LDA on r2SCAN+rVV10 geometries gives a free-standing β-Ga2O3 (010) slab (C2/m phase) with 10 cation layers (indexed with a = 12.2 Å, b = 3.0 Å, c = 5.8 Å, 2 × (O → 2 Cl) per 69 Å² surface cell on each side) (remark: not checked against measurements) a surface energy (mean of both faces, relative to the crystal and free HCl and H2O at 0 K) of 0.66 J/m2, an energy relative to the bulk β (C2/m) phase and free HCl and H2O at 0 K of 141.9 meV per cation, an energy change from the bare film (per O replaced by 2 Cl, taking up HCl and giving off H2O, negative if favorable) of -2.072 eV and a magnitude of the difference between its faces' vacuum levels of 0.00 eV.